Computed values

## lead diffusing through bulk rhodium
GGA-PBEsol results
remark: the same calculation in r2SCAN missed its lab check
Arrhenius activation energy for diffusion, including any point-defect formation term: 3.58 eV

## InGaZnO₄ (P2/m), complex of a N-on-O substitution and a Si-on-Ga substitution, ordered cation arrangement, O site bonded to 2 Ga and 2 Zn at 2.03 Å on average, net magnetization 1 μB (q = +3), 0 μB (q = +2)
HSE06 + one-dimensional multiphonon theory results
remark: the pair isn't bound at some charges; such values missed their lab check badly, and real capture can be far faster
σn (direct multiphonon, 300 K, q = +3): 1.2e-14 cm²
σn (direct multiphonon, 150 K, q = +3): 9.1e-15 cm²
σn (direct multiphonon, 450 K, q = +3): 1.4e-14 cm²
nonradiative electron capture coefficient at 300 K, direct multiphonon emission, for a center initially in charge state +3: 2.7e-07 cm³/s
Eσ for electron capture near 300 K, initial charge state q = +3: 0.01 eV

## Mo3Al (Pm-3n), free-standing 0.42 nm diameter [111] nanowire, 8 atoms per repeat, as Al2Mo6, 300 K, current along the wire
RPBE on rescaled r2SCAN geometries results
remark: not checked against measurements; partly reconstructed from the ideal cut; gapped, so only thermal carriers conduct and the value is very unsure
conductance in the ballistic limit: 0.253 G₀
specific ballistic conductance Gb/A: 0.136 ×10¹⁵ S/m²
ballistic conductance per unit area relative to bulk: 0.271
electrical conductivity normalized to the bulk value for the same constant relaxation time: 0.121
majority-spin ballistic conductance fraction G_maj/(G_maj + G_min): 25 %

## Nb(CH₃)₃Cl₂_ad → Nb(CH₃)₂Cl₂_ad + CH₃_ad on H-precovered NbSi₂(101̄2) (Si-term., 9.8 H_ad/nm²), lateral cell area: 1.53 nm²
harmonic transition-state theory on RPBE//rev-vdW-DF2 results
remark: the layer rearranges into a higher form than its reference, and a lower one may exist; may be too fast, as any rise to the separated fragments isn't counted
log₁₀ of the reaction probability per gas-surface collision at 300 °C, without blocking by the layer: -20.6